When a two-dimensional crystal of ordered Mo0.75W0.25STe is calculated with PET-MAD-S 1.6 (machine-learned potential) (remark: doubtful: the cell and its end members may not have kept one structure), the energy of mixing from WSTe and MoSTe as such sheets is 2.288 meV/atom.
We ran GGA-PBE on a two-dimensional crystal of MoW2S3Te3 (remark: doubtful: the cell and its end members may not have kept one structure) and found that its energy of mixing from WSTe and MoSTe as such sheets is -2.874 meV/atom.